## HfPt3Se8, sheet
DFT (PBE) results
theoretical bandgap: 0.75 eV

## stannite Cu₂ZnGeS₄
DFT (PBEsol) results
conduction-band effective mass: 0.11 m_e

## Zr₄CAs₄ in I4/mmm, tetragonal, -2.4% biaxial strain parallel to (001)
DFT (PBEsol) results
mean in-plane stress (negative in compression): -2.671 GPa

## Sc₂YInO₆ in R3, rhombohedral, +0.5% biaxial strain parallel to (0001)
GLLB-SC results
remark: doubtful
m_h* (harmonic average over directions): 2.853 m_e

## MgCdZn₂Te₄ in Cm, monoclinic, +1.5% biaxial strain parallel to (001)
DFT (PBE) results
maximum first-shell Te–neighbour separation r_max: 2.875 Å
(001) out-of-plane strain: -1.462 %

## Ba₂ZrSnO₆ in P4/mmm, tetragonal
SevenNet-l3i5 (machine-learned potential) results
average volume per atom: 15.0 Å³ per atom

## HgCdZn₂O₄ in P3m1, trigonal
PET-OMat-S (machine-learned potential) results
Hill-averaged shear modulus G_H: 25.13 GPa
Hill Young's modulus E_H: 69.45 GPa
c11: 123.1 GPa
c12: 74.56 GPa
c13: 78.24 GPa
c33: 194.8 GPa

## NbWS4, sheet, +1.6% biaxial strain in its plane
DFT (r2SCAN) results
remark: without LO-TO splitting
highest Γ-point phonon frequency: 394 cm-1

## BaSb₂Te₄, nanosheet, lattice fixed to that of PbSb₂Te₄
DFT (r2SCAN) results
theoretical minimum direct energy gap: 1.403 eV

## Sb₂AsPSe₈, nanosheet
DFT (LDA) results
theoretical bandgap: 0.53 eV

## hexagonal ZnSe
DFT (PBE) results
c33: 111.8 GPa
c44: 22.61 GPa

## TlCu2TaS4 in Ama2, +2.4% biaxial strain in the (001) plane
DFT (PBEsol) results
conduction-band effective mass: 0.86 m_e

## SnSi₄C₃Ge₂ in P3m1, trigonal
DFT (r2SCAN) results
remark: doubtful: it includes the strain energy of another functional's geometry
formation energy: 0.14 eV atom⁻¹

## orthorhombic LaTaO₄, strained +4.5% in shear between [100] and [010]
DFT (r2SCAN) results
remark: doubtful: two programs disagree under PBEsol
m_h* (harmonic average over directions): 2.720 m_e

## MgCdSn₂P₄ in I4̄, tetragonal, +2% biaxial strain parallel to (001)
DFT (PBEsol) results
m_h* (harmonic average over directions): 0.173 m_e
strain-induced change in total energy: 4.392 meV per atom
mean in-plane stress (negative in compression): 1.418 GPa

## LiIn in R3̄m, rhombohedral
DFT (PBEsol) results
remark: doubtful: it includes the strain energy of another functional's geometry
energy relative to the Fd3̄m phase: 105.9 meV per atom

## ordered GaAs₀.₂Sb₀.₈ in I4̄m2, tetragonal, +2% biaxial strain parallel to (110)
MACE-MPA-0 (machine-learned potential) results
average volume per atom: 29.1 Å³ per atom

## ordered Ta₀.₅Nb₀.₅P in P3m1, trigonal
PET-MAD-S 1.6 (machine-learned potential) results
formation energy: -0.19 eV atom⁻¹

## PbCdSSe in R3m, rhombohedral
SevenNet-l3i5 (machine-learned potential) results
Hill-averaged shear modulus G_H: 18.70 GPa
Hill Young's modulus E_H: 49.52 GPa
c11: 75.20 GPa
c12: 41.10 GPa
c13: 32.04 GPa
c33: 64.66 GPa

## ZnSnSb2 in P-4m2
optB88-vdW results
lowest zone-center optical phonon frequency (negative if imaginary): 51.75 cm-1

## AsP, nanosheet
DFT (PBE) results
ionization energy: 4.48 eV

## TiO2(B) in C2/m, +3% biaxial strain in the (001) plane, other dimensions held
GFN1-xTB (tight binding) results
strain-induced change in total energy: 18.47 meV per atom
mean in-plane stress (negative in compression): 8.447 GPa

## NbSe₂, nanosheet, biaxial strain ε_∥ = +0.75%
DFT (LDA) results
WF: 5.81 eV

## alpha-Nb₂C in Pnma, orthorhombic, uniaxial [010] strain of +1.6%, laterally clamped
TPSS results
density of states within about 0.4 eV of the Fermi energy: 0.458 states/eV per atom